| compound | space group | case | method | electronic DOS in a window of about ±0.4 eV centered on the Fermi energy [states/eV per atom] |
|---|---|---|---|---|
| trigonal Ba3O9ScZr2 | #164 | - | TM | 0.603 |
| Sc4AgCu2Ga | R-3m | - | optB86b-vdW | 0.866 |
| monoclinic AgPd3Zn | #12 | - | OFR2 | 0.466 |
| tetragonal YC2 | I4/mmm | Mo substituting for Y, 1 in 16 | WC | 0.259 |
| cubic GeV7 | #200 | point defect In_Ge, on 1 of 4 sublattice sites | DFT (PBEsol) | 1.068 |
| TiPd5Si | P4/mmm | neutral Pd-on-Ti antisite, 28-atom cell | DFT (PBEsol) | 0.357 |
| MgLa2InN | P4/mmm | Pb substituting for Mg, 1 in 6 | hybrid DFT (HSE06) | 0.257 |
| monoclinic Al3Sc5 | #12 | point defect Ga_Al (next to 12 Sc), on 1 of 12 sublattice sites | r2SCAN+SOC | 0.932 |